Crystal  Space group  Theory  net magnetization [μ_B/atom]  observed
monoclinic Na$_3$YCl$_6$  -  DFT-PBE  0.00  -
rhombohedral NaSbTe$_2$  No. 166  r²SCAN+rVV10  0.00  -
Heusler Rh$_2$MnSn  No. 225  r²SCAN+rVV10  1.25  saturation moment per atom = 0.775 μB (L21, spontaneous magnetisation at 4.2 or 5 K)
WRe2B  Pnma  DFT-r2SCAN  0.00  -
HfTa5SnSb  Pmm2  DFT-r2SCAN  0.00  -
trigonal La$_4$Sn$_2$ICl$_3$  No. 156  r²SCAN+rVV10  0.00  -
rhombohedral Tl$_2$TiWO$_6$  No. 160  DFT-HSE06  0.00  -
monoclinic MnAlO(PO$_4$)  No. 12  DFT-r2SCAN  0.00  -